DFT results

Calculations on a Zn atom (bonded to 4 O at 1.96 to 2.08 Å) in amorphous InGaZnO₄ (pristine structure from quench run 5) with r²SCAN with semicore states (remark: such values missed their lab check; a learned potential made the glass) yield a ⁶⁷Zn quadrupole coupling constant (C_Q) of -20.1 MHz.